First-principles data

TiTa₃Zr₂N₆ (R32); BEEF-vdW; calculated band gap Eg 0.0 eV
K₂Pb₂S₃ (C2/m); r²SCAN+SOC; heat of formation -0.9 eV per atom
bismuthinite (Bi₂S₃); GW (G0W0@r²SCAN); calculated band gap Eg 1.9 eV [measured: band gap = 1.25 eV (orthorhombic)]
CaYNi₂ (P4/mmm), at the lattice parameters of CaYPt₂; HSE06 hybrid DFT; lowest q = 0 optical phonon frequency ν_opt (minus sign if imaginary) 67.47 cm⁻¹